PBEsol predicts that ordered Cd0.75Hg0.25F2 (Pm) (remark: doubtful) has a hole mass (harmonic mean over directions) of 5.277 m_e. HSE12 predicts that Pb3HgSe2Te2 (P3m1) (remark: doubtful) has a hole mass (harmonic mean over directions) of 0.505 m_e. optB86b-vdW predicts that ordered AlAs0.8Sb0.2 (R3m) has a hole mass (harmonic mean over directions) of 0.275 m_e. LDA gives Na2AsF5 (I4mm) a hole mass (harmonic mean over directions) of 2.716 m_e. PBEsol predicts that BaAgAsSe3 (P21/m) (remark: doubtful: the gap is so narrow that the bands may be inverted) has a hole mass (harmonic mean over directions) of 0.605 m_e. PBEsol predicts that YCuMo2O8 (P-1) has a hole mass (harmonic mean over directions) of 2.118 m_e, a shear modulus (Hill average) of 43.68 GPa, a Young's modulus (Hill average) of 112.0 GPa, a Poisson's ratio (Hill average) of 0.282 and a longitudinal speed of sound in a polycrystal of 5.254 km/s. r2SCAN predicts that ScAgSSe (R-3m) has a hole mass (harmonic mean over directions) of 0.896 m_e. r2SCAN gives magnesium antimonate (C2/m) (remark: doubtful) a hole mass (harmonic mean over directions) of 3.938 m_e. AM05 gives RbHg2InSe4 (I222) (remark: doubtful) a hole mass (harmonic mean over directions) of 1.684 m_e. LAK gives MgLaNS (P4/mmm) (remark: doubtful) a hole mass (harmonic mean over directions) of 0.598 m_e. PBEsol gives Zn2BN2Cl (C2/c) a hole mass (harmonic mean over directions) of 1.194 m_e, a shear modulus (Hill average) of 31.97 GPa, a Young's modulus (Hill average) of 85.83 GPa, a Poisson's ratio (Hill average) of 0.342 and a longitudinal speed of sound in a polycrystal of 5.687 km/s. PBEsol predicts that CsClF2 (R-3m) (remark: doubtful) has a hole mass (harmonic mean over directions) of 3.968 m_e. r2SCAN predicts that ordered HfSe1.75S0.25 (Cm) has a hole mass (harmonic mean over directions) of 0.290 m_e. rVV10 gives lithium aluminum diselenide (P-4m2) a hole mass (harmonic mean over directions) of 0.479 m_e, a shear modulus (Hill average) of 16.04 GPa, a Young's modulus (Hill average) of 39.55 GPa, an elastic constant C11 of 70.62 GPa and an elastic constant C12 of 18.49 GPa. HSE06 gives gadolinium indate (R-3c) (remark: doubtful) a hole mass (harmonic mean over directions) of 1.188 m_e. MGGAC predicts that ordered KNaSe0.5Te0.5 (P4mm) (remark: doubtful) has a hole mass (harmonic mean over directions) of 1.038 m_e.